DFT results

Crystal & System & Theory & Remark & Solute-induced change in the work of separation per solute atom in the Rice-Wang model, solute staying where cleavage leaves it (negative = embrittling) [eV] \\
\hline
Mg at a Σ = 13 (431)[1̄11] symmetric tilt GB in body-centred cubic Mo & 1 solute atom per 1.01 nm² & GGA-PBEsol & only its sign in r2SCAN was checked against measurements & -0.95 \\
Si at the [12̄10](101̄2) STGB in hcp Ru (tilt axis [12̄10], boundary plane (101̄2)) & 1 solute atom per 0.69 nm² & GGA-PBEsol & only its sign in r2SCAN was checked against measurements & 0.05 \\